Computed values

At the r2SCAN+rVV10 level, Tl6In3Br14 (P3) shows a conduction-band density-of-states effective mass of 7.5 m0, a N_c at room temperature of 5.1e+20 cm⁻³, a separation between the lowest conduction band and the next one of the same spin of 0.70 eV, an effective mass of a hole (m*_h) of 27 m0, an effective hole mass for density of states calculations of 8.1 m0 and a VB effective density of states at room temperature of 5.7e+20 cm⁻³.
According to r2SCAN, SrBeAsF (P4/nmm) has a conduction-band density-of-states effective mass of 0.60 m0, a N_c at room temperature of 1.2e+19 cm⁻³, an energy offset of the second conduction band from the first of 0.23 eV, an effective mass of a hole (m*_h) of 0.44 m0, an effective hole mass for density of states calculations of 3.1 m0 and a VB effective density of states at room temperature of 1.3e+20 cm⁻³.
At the r2SCAN level, Li4SmY3S8 (R-3m) shows a conduction-band density-of-states effective mass of 1.1 m0, a N_c at room temperature of 2.7e+19 cm⁻³, an energy offset of the second conduction band from the first of 0.00 eV, an effective mass of a hole (m*_h) of 0.98 m0, an effective hole mass for density of states calculations of 2.7 m0 and a VB effective density of states at room temperature of 1.1e+20 cm⁻³.
According to r2SCAN, Rb6Zn2O5 (C2/m) has a conduction-band density-of-states effective mass of 0.41 m0, a N_c at room temperature of 6.5e+18 cm⁻³, an energy offset of the second conduction band from the first of 1.70 eV, an effective mass of a hole (m*_h) of 7.3 m0, an effective hole mass for density of states calculations of 8.8 m0 and a VB effective density of states at room temperature of 6.5e+20 cm⁻³.
At the r2SCAN level, Tl3V5O14 (P31m) shows a conduction-band density-of-states effective mass of 6.8 m0, a N_c at room temperature of 4.4e+20 cm⁻³, an energy offset of the second conduction band from the first of 0.00 eV, an effective mass of a hole (m*_h) of 2.4 m0, an effective hole mass for density of states calculations of 6.5 m0 and a VB effective density of states at room temperature of 4.2e+20 cm⁻³.
According to r2SCAN+rVV10, BaTeSe (C2) has a conduction-band density-of-states effective mass of 0.58 m0, a N_c at room temperature of 1.1e+19 cm⁻³, an energy offset of the second conduction band from the first of 0.20 eV, an effective mass of a hole (m*_h) of 1.4 m0, an effective hole mass for density of states calculations of 4.2 m0 and a VB effective density of states at room temperature of 2.2e+20 cm⁻³.
At the r2SCAN level, Li2ZnRhF8 (Cmmm) shows a conduction-band density-of-states effective mass of 18 m0, a N_c at room temperature of 1.9e+21 cm⁻³, a separation between the lowest conduction band and the next one of the same spin of 2.30 eV, an energy distance to the bottom of the conduction band of opposite spin of 2.03 eV, an effective mass of a hole (m*_h) of 5.9 m0 and an effective hole mass for density of states calculations of 5.8 m0.
At the r2SCAN+rVV10 level, C14H18N4Se2 (P-1) shows a conduction-band density-of-states effective mass of 8.3 m0, a N_c at room temperature of 6.1e+20 cm⁻³, an energy offset of the second conduction band from the first of 0.01 eV, an effective mass of a hole (m*_h) of 6.5 m0, an effective hole mass for density of states calculations of 6.9 m0 and a VB effective density of states at room temperature of 4.6e+20 cm⁻³.
According to r2SCAN+rVV10, C7H3N2NaO6 (P3121) has a conduction-band density-of-states effective mass of 8.4 m0, a N_c at room temperature of 6.1e+20 cm⁻³, an energy offset of the second conduction band from the first of 0.00 eV, an effective hole mass for density of states calculations of 24 m0, a VB effective density of states at room temperature of 2.9e+21 cm⁻³ and a ΔE(VB1–VB2) of 0.00 eV.
According to r2SCAN+rVV10, Ca2LaCuSe4 (Cmcm) has a conduction-band density-of-states effective mass of 0.49 m0, a N_c at room temperature of 8.5e+18 cm⁻³, an energy offset of the second conduction band from the first of 0.31 eV, an effective mass of a hole (m*_h) of 0.90 m0, an effective hole mass for density of states calculations of 1.2 m0 and a VB effective density of states at room temperature of 3.2e+19 cm⁻³.
According to r2SCAN+rVV10, K2ZrGeS5 (Cmc21) has a conduction-band density-of-states effective mass of 0.71 m0, a N_c at room temperature of 1.5e+19 cm⁻³, an energy offset of the second conduction band from the first of 0.21 eV, an effective mass of a hole (m*_h) of 1.2 m0, an effective hole mass for density of states calculations of 2.7 m0 and a VB effective density of states at room temperature of 1.1e+20 cm⁻³.
At the r2SCAN+U level, CoGa2F9 (C2/m) shows a conduction-band density-of-states effective mass of 34 m0, a N_c at room temperature of 5e+21 cm⁻³, a separation between the lowest conduction band and the next one of the same spin of 0.00 eV, an effective mass of a hole (m*_h) of 9.2 m0, an effective hole mass for density of states calculations of 13 m0 and a VB effective density of states at room temperature of 1.2e+21 cm⁻³.
According to r2SCAN, potassium dithionate (K2S2O6) (P321) has a conduction-band density-of-states effective mass of 2.6 m0, a N_c at room temperature of 1e+20 cm⁻³, an energy offset of the second conduction band from the first of 0.09 eV, an effective mass of a hole (m*_h) of 3.1 m0, an effective hole mass for density of states calculations of 9.8 m0 and a VB effective density of states at room temperature of 7.7e+20 cm⁻³.
At the r2SCAN level, K2W3O9(TeO3) (P21/c) shows a conduction-band density-of-states effective mass of 3.8 m0, a N_c at room temperature of 1.9e+20 cm⁻³, an energy offset of the second conduction band from the first of 0.00 eV, an effective mass of a hole (m*_h) of 7.5 m0, an effective hole mass for density of states calculations of 7.4 m0 and a VB effective density of states at room temperature of 5e+20 cm⁻³.
According to r2SCAN, Cs3B6H12S4Br (P63mc) has a conduction-band density-of-states effective mass of 6.1 m0, a N_c at room temperature of 3.8e+20 cm⁻³, an energy offset of the second conduction band from the first of 0.00 eV, an effective mass of a hole (m*_h) of 14 m0, an effective hole mass for density of states calculations of 13 m0 and a VB effective density of states at room temperature of 1.2e+21 cm⁻³.
At the r2SCAN+rVV10 level, C12H20Ca2CuN6O22 (P-1) shows a conduction-band density-of-states effective mass of 13 m0, a N_c at room temperature of 1.2e+21 cm⁻³, a separation between the lowest conduction band and the next one of the same spin of 0.50 eV, an energy distance to the bottom of the conduction band of opposite spin of 0.48 eV, an effective mass of a hole (m*_h) of 47 m0 and an effective hole mass for density of states calculations of 11 m0.